DFT results

With DFT (PBEsol), we obtain for SnAg2Ca in Pmmn, orthorhombic a lowest optical phonon at the zone centre (negative if imaginary) of 53.59 cm⁻¹.
Calculations on BiIn8As9 in P1, triclinic (close pair) with HSE06 hybrid DFT yield a calculated gap between filled and empty levels of 0.000 eV.
With r2SCAN meta-GGA, we obtain for O on the F site (OF) in perovskite potassium iron(II) fluoride (16.7% O) (remark: doubtful: the result may have an error that comes from the set-up or the analysis) a largest spin moment on one atom of 3.751 μB.
With DFT (PBEsol), we obtain for a Sn3InAg(110) slab in C2/m, monoclinic (12.7 Å film) a calculated band gap of 0.00 eV.
With DFT (PBEsol), we obtain for Ge substituting for Al (site 3 of 3) in SrAl12 in C2/m (1 in 24) a density of states within about 0.4 eV of the Fermi level of 0.422 states/eV per atom.
With r2SCAN meta-GGA, we obtain for neutral antisite Ru on the Al sublattice (RuAl) in SnAl3Ni4RuLa6 in P-6m2, hexagonal (30-atom cell) a mean outward shift of the defect site's first shell of neighbours of 0.025 Å and a largest shift of a host atom of 0.253 Å.
Calculations on a Ga2Pd4LaCa(11-20) slab in P-6m2, hexagonal (10.9 Å film) with DFT (PBEsol) yield a surface energy of 1.18 J/m2.
Calculations on a neutral V-on-Al antisite (next to 6 Al, 3 V and 3 W) in V3WAl2C2 in P3m1 (32-atom cell, from the pure elements) with r²SCAN+SOC (remark: doubtful: it includes the strain energy of another functional's geometry) yield a formation energy of 0.70 eV.
Calculations on Cl substituting for C (site 2 of 2) in HfNb2Ti3C6 in C2/m (1 in 18) with HSE06 hybrid DFT (remark: doubtful: it includes the strain energy of another functional's geometry) yield a substitution energy of 1.60 eV.
With r2SCAN meta-GGA, we obtain for a neutral Ca vacancy in CaAgBi in Cmc21 (24-atom cell, from the pure elements) (remark: doubtful) a formation energy of 2.66 eV.
Calculations on a neutral Li interstitial (Li_{i}) in AlGa2B5N8 in Pm, monoclinic (32-atom cell) with r2SCAN meta-GGA yield a net spin moment of the cell of 1 μB and a largest spin moment on one atom of 0.066 μB.
With TASK, we obtain for the (11-20) surface of KGeVCl6 in P312 (13.0 Å film) a net magnetic moment of 0.22 μB/atom.
With rev-vdW-DF2, we obtain for Pt3Ta2S2Se8 in C2/m, monoclinic a volume of 21.2 Å³/atom.
Calculations on TiMo2NbSe8 in Pmm2 with HSE06 hybrid DFT (remark: doubtful: it includes the strain energy of another functional's geometry) yield a formation energy of -0.86 eV/atom.
With r²SCAN+rVV10, we obtain for Fe2Si8As3P5 in P1 a calculated band gap of 1.24 eV.
With r2SCAN meta-GGA, we obtain for a La2BaSe3(10-10) slab in P-3m1, trigonal (3.8 Å film) a surface energy of 1.02 J/m2.
With r2SCAN meta-GGA, we obtain for Ge on the Tl site (GeTl) in TlPdLa in P31m, trigonal (1 in 9) a density of states within about 0.4 eV of the Fermi level of 0.580 states/eV per atom.
With DFT (PBEsol), we obtain for a neutral Nb vacancy (VNb) in NbTi3ZrN5 in R3m, rhombohedral (40-atom cell) a density of states within about 0.4 eV of the Fermi level of 0.377 states/eV per atom.
Calculations on W2Sc2C3 in C2/m, monoclinic with PET-OMAD-S (machine-learned potential) yield a formation energy of -0.49 eV/atom.
Calculations on a pseudobrookite-type TiSc2O5(001) slab (10.0 Å film) with vdW-DF3-opt1 (remark: doubtful: it includes the strain energy of another functional's geometry) yield a surface energy of 1.11 J/m2.
With HSE06 hybrid DFT, we obtain for P on the Sb site (PSb) in KB2SbO6 in R-3, rhombohedral (1 in 4) a calculated widest gap near the Fermi level of 5.585 eV and a calculated gap between filled and empty levels of 5.585 eV.
Calculations on Pt on the Ni site (PtNi) (site 2 of 3) in Ni4Y2Ge3Si in P-4m2, tetragonal (1 in 16) with r2SCAN meta-GGA yield a density of states within about 0.4 eV of the Fermi level of 0.494 states/eV per atom.
Calculations on a CuNi2Co2(10-10) slab in P-3m1, trigonal (4.3 Å film) with optPBE-vdW yield a net magnetic moment of 0.94 μB/atom.
With DFT-LDA, we obtain for the (101) surface of NbSiSb in P4/nmm (13.3 Å film) a density of states within about 0.2 eV of the Fermi level of 0.605 states/eV per atom.
Calculations on I on the Te site (ITe) in K2RbTeH in P4/mmm, tetragonal (1 in 8) with DFT (PBEsol) (remark: doubtful) yield a net spin moment of the cell of 0.250 μB and a largest spin moment on one atom of 0.010 μB.
With HSE12s, we obtain for an AgBa2O4(001) slab in I4/mmm, tetragonal (6.4 Å film) a calculated band gap of 0.00 eV.
Calculations on Co2Pt2Ni3 in I4/mmm with PET-OMat-S (machine-learned potential) (remark: without LO-TO splitting) yield a highest zone-center phonon frequency of 257 cm-1.
With r2SCAN meta-GGA, we obtain for a neutral Li vacancy in Li3BaNb4O12 in Im-3 (40-atom cell) a density of states within about 0.4 eV of the Fermi level of 0.120 states/eV per atom.
Calculations on GaAg8Ca3 in Cm, monoclinic with OFR2 yield a density of states within about 0.4 eV of the Fermi level of 0.434 states/eV per atom.
With HSE06 hybrid DFT, we obtain for HfV in Pm-3m (remark: doubtful: it includes the strain energy of another functional's geometry) an energy of mixing from V and Hf in the Im-3m structure of -434.2 meV/atom.
Calculations on Al3GaPAs3 in P3m1, trigonal with PBEsol+D3 yield a calculated widest gap near the Fermi level of 1.273 eV and a calculated gap between filled and empty levels of 1.273 eV.
With r2SCAN meta-GGA, we obtain for Rh on the Ir site (RhIr) in L12 Ir3Ta in Pm-3m, cubic (1 in 24) a density of states within about 0.4 eV of the Fermi level of 0.358 states/eV per atom.